DFT results

Ba2PdScO6 (Fm-3m); r²SCAN; nearest neighbours (Pd–O): 1.99 Å; nearest neighbours (Sc–O): 2.09 Å; nearest neighbours (Ba–O): 2.88 Å
Ba4CaTa3O12 (Im-3m, cubic); r²SCAN; nearest neighbours (Ta–O): 1.93 Å; nearest neighbours (Ca–O): 2.23 Å; nearest neighbours (Ba–O): 2.94 Å
ErCo5P3 (Pnma, orthorhombic); r²SCAN; nearest neighbours (Co–P): 2.14 Å; nearest neighbours (Er–P): 2.76 Å
PdPt3Ge4 (Pm, monoclinic); r²SCAN; nearest neighbours (Pt–Ge): 2.48 Å; nearest neighbours (Pd–Ge): 2.49 Å
Sc4Co2Ag (R-3m); r²SCAN; nearest neighbours (Sc–Co): 2.63 Å; nearest neighbours (Sc–Ag): 2.85 Å
V3Mn (Pm-3n, cubic); r²SCAN; nearest neighbours (V–V): 2.35 Å; nearest neighbours (V–Mn): 2.63 Å
Mg6ZrSn (Amm2, orthorhombic); r²SCAN; nearest neighbours (Mg–Mg): 2.97 Å; nearest neighbours (Zr–Sn): 3.07 Å
La2AgGa3 (P3m1, trigonal); r²SCAN; nearest neighbours (Ag–Ga): 2.67 Å; nearest neighbours (Ga–Ga): 2.74 Å; nearest neighbours (La–Ga): 3.14 Å
CuCl2·2H2O (Pmna); r2SCAN+U+rVV10; nearest neighbours (O–H): 0.98 Å; nearest neighbours (Cu–O): 1.93 Å; nearest neighbours (H–Cl): 2.15 Å
Na2CaThF8 (I-4m2, tetragonal); r²SCAN; nearest neighbours (Th–F): 2.33 Å; nearest neighbours (Ca–F): 2.36 Å; nearest neighbours (Na–F): 2.42 Å
FrMg4Sb3 (P4/mmm, tetragonal); r2SCAN+rVV10; nearest neighbours (Mg–Sb): 2.81 Å; nearest neighbours (Fr–Sb): 4.12 Å
KZnNpO5 (C2/c, monoclinic); r²SCAN; nearest neighbours (Zn–O): 1.95 Å; nearest neighbours (Np–O): 1.96 Å; nearest neighbours (K–O): 2.59 Å
KNaS2 (P-62m); r2SCAN+rVV10; nearest neighbours (S–S): 2.12 Å; nearest neighbours (Na–S): 2.94 Å; nearest neighbours (K–S): 3.08 Å
Sc6SiSe3S2 (C2/m); r²SCAN; nearest neighbours (Sc–Si): 2.59 Å; nearest neighbours (Sc–S): 2.62 Å; nearest neighbours (Sc–Se): 2.76 Å
Fr5AgSb2 (R-3m, rhombohedral); r2SCAN+rVV10; nearest neighbours (Ag–Sb): 2.68 Å; nearest neighbours (Fr–Sb): 3.87 Å; nearest neighbours (Fr–Ag): 3.88 Å; nearest neighbours (Fr–Fr): 4.08 Å
Sc4Ru3Au (P4/mmm); r²SCAN; nearest neighbours (Sc–Ru): 2.76 Å; nearest neighbours (Sc–Au): 2.84 Å